Simulation summary

r2SCAN+rVV10 predicts that alpha-lithium metaborate has a modulus of rigidity (G) of 42.3 GPa and a Young's modulus of 105 GPa.
DFT (r2SCAN) gives orthorhombic LuIrSe$_3$ (space group #62) a modulus of rigidity (G) of 27 GPa and a Young's modulus of 75 GPa.
DFT (r2SCAN) gives orthorhombic Cs$_5$Cd$_2$Tl$_{11}$ (space group #38) a modulus of rigidity (G) of 7 GPa and a Young's modulus of 18 GPa.
DFT (r2SCAN) gives GdCuGe (space group P63/mmc) a modulus of rigidity (G) of 59 GPa and a Young's modulus of 147 GPa.
DFT (r2SCAN) predicts that rhombohedral EuPdAu$_4$ (space group #160) has a modulus of rigidity (G) of 40 GPa and a Young's modulus of 107 GPa.
DFT (r2SCAN) gives tetragonal Ta$_3$Be$_2$ (space group #127) a modulus of rigidity (G) of 114.8 GPa.
DFT (r2SCAN) gives monoclinic LiGdW$_2$B$_6$ (space group #6) a modulus of rigidity (G) of 130 GPa and a Young's modulus of 317 GPa.
DFT-PBE gives tetragonal NdIrSi$_3$ (space group #107) a modulus of rigidity (G) of 64 GPa and a Young's modulus of 165 GPa.
DFT-PBE predicts that hexagonal Gd2O2S (space group P-3m1) has a modulus of rigidity (G) of 59 GPa and a Young's modulus of 151 GPa.
DFT (r2SCAN) predicts that cubic NiBeSi (space group #216) has a modulus of rigidity (G) of 39 GPa and a Young's modulus of 107 GPa.
r2SCAN+rVV10 predicts that hexagonal ZrRuAs (space group #189) has a modulus of rigidity (G) of 90 GPa and a Young's modulus of 236 GPa.
DFT-PBE predicts that orthorhombic CaIr$_2$B$_2$ (space group #70) has a modulus of rigidity (G) of 60.2 GPa and a Young's modulus of 162 GPa.
r2SCAN+rVV10 predicts that monoclinic CuAuTe$_4$ (space group #13) has a modulus of rigidity (G) of 26 GPa and a Young's modulus of 65 GPa.
DFT-PBE gives tungsten aluminium boride MAB phase a modulus of rigidity (G) of 145.8 GPa and a Young's modulus of 361 GPa.
DFT (r2SCAN) gives tetragonal LiMgGaF$_6$ (space group #102) a modulus of rigidity (G) of 47.1 GPa and a Young's modulus of 119 GPa.
DFT (r2SCAN) predicts that orthorhombic LuRe$_2$CP (space group #63) has a modulus of rigidity (G) of 70 GPa and a Young's modulus of 190 GPa.